CaPdGe (#194) was studied in MACE-MPA-0 (machine-learned potential), where its formation energy equals -0.7 eV atom⁻¹. Ta4WMoAg2 (Amm2) was studied in HSE06 (remark: doubtful: it includes the strain energy of another functional's geometry), where its formation energy equals 0.2 eV atom⁻¹. Within optB88-vdW, Sn2Ge3SiN8 (R3m) (remark: doubtful: it includes the strain energy of another functional's geometry) is found to have a formation energy of -0.1 eV atom⁻¹. Within SevenNet-l3i5+D3(BJ) (machine-learned potential), Cd2Zn4S2TeSe3 (#5) is found to have a formation energy of -0.6 eV atom⁻¹.